First-principles data

Crystal, Space group, Theory, Calculated lowest direct bandgap [eV]
LiYHfZrO6, I-4, DFT-PBE, 3.964